## ZnCdV2O7 in C2
SevenNet-0 (machine-learned potential) results
remark: doubtful: the cell and its end members may not have kept one structure
ΔH_mix relative to Cd2V2O7 (C2/m) and Zn2V2O7 (C2/m): 5.347 meV/atom